Computed values

Ca3Ga4O9 (Cmm2); DFT (r2SCAN); bulk modulus B: 104 GPa
Sr₃Au₂Si₄ (C2/m); DFT (r2SCAN); bulk modulus B: 68 GPa